First-principles data

Q: What does DD-PBE0 on HSE06 geometries give for the point defect Fe_B in c-BN (charge -1, spin 2, about D2d symmetry, nucleus: Fe with 4 N at 1.84 Å, part of the defect and with the most spin) (remark: transition-metal guests' couplings missed their lab check; the orbital term is left out, and may be large)?
A: The isotropic ⁵⁷Fe hyperfine coupling a is -10.9 MHz and the axial ⁵⁷Fe hyperfine coupling b (A∥ = a + 2b) is 5.62 MHz.

Q: What does r2SCAN on HSE06 geometries give for Fe on Ti's site in rutile TiO2 in P42/mnm (charge -1, spin 5/2, about D2h symmetry, nucleus: Fe with 6 O at 2.00 to 2.02 Å, part of the defect and with the most spin) (remark: transition-metal guests' couplings missed their lab check; the orbital term is left out, and may be large)?
A: The isotropic ⁵⁷Fe hyperfine coupling a is -16.5 MHz and the axial ⁵⁷Fe hyperfine coupling b (A∥ = a + 2b) is -0.08 MHz.

Q: What does DD-PBE0 on HSE06 geometries give for a nearest-neighbor Fe_Ga–Li_i pair in β-Ga2O3 in C2/m (charge +1, spin 5/2, on the Ga site with 6 O at a mean 2.00 Å, about C1 symmetry, nucleus: Fe with 6 O at 1.94 to 2.15 Å, part of the defect and with the most spin) (remark: transition-metal guests' couplings missed their lab check; the orbital term is left out, and may be large)?
A: The isotropic ⁵⁷Fe hyperfine coupling a is -21.1 MHz and the axial ⁵⁷Fe hyperfine coupling b (A∥ = a + 2b) is 0.09 MHz.

Task: estimate the PBEsol on HSE06 geometries result for the point defect Fe_Hf in hafnon (HfSiO4) (charge -1, spin 5/2, about D2d symmetry, nucleus: Fe with 8 O at 2.07 to 2.32 Å, part of the defect and with the most spin) (remark: transition-metal guests' couplings missed their lab check; the orbital term is left out, and may be large).
Answer: isotropic ⁵⁷Fe hyperfine coupling a -17.8 MHz and axial ⁵⁷Fe hyperfine coupling b (A∥ = a + 2b) -0.20 MHz